Li2TeO4 [C2/c]
functional: r2SCAN+rVV10
electron effective mass: 0.65 m_0

rhombohedral thulium carbodiimide
functional: r2SCAN
electron effective mass: 1.84 m_0

Ga4Al2O9 [P-3c1]
functional: HSE06 with spin-orbit coupling where it matters, over all directions
electron effective mass: 0.32 m_0

MgP2 [P4_12_12]
functional: r2SCAN, without spin-orbit coupling
electron effective mass: 0.99 m_0

MgZn7O8 [P3m1]
functional: HSE06 with spin-orbit coupling where it matters, over all directions
electron effective mass: 0.27 m_0

GaSbO4 [P21/c]
functional: r2SCAN+rVV10
electron effective mass: 0.27 m_0

wurtzite beryllium telluride [P6_3mc]
functional: r2SCAN+rVV10
electron effective mass: 0.36 m_0

Sn(SeO4)2 (tin(IV) selenate) [P-3]
functional: r2SCAN+rVV10
electron effective mass: 0.51 m_0

α-quartz silica
functional: r2SCAN, without spin-orbit coupling, over all directions
electron effective mass: 0.50 m_0
experiment: SiO2 (amorphous): electron mass = 0.5 m_e (film, tunnelling effective mass, thermally grown thin oxide, Fowler-Nordheim tunnelling)

Li2SnF6 (lithium hexafluorostannate) [P-31m]
functional: r2SCAN+rVV10, without spin-orbit coupling, over all directions
electron effective mass: 0.81 m_0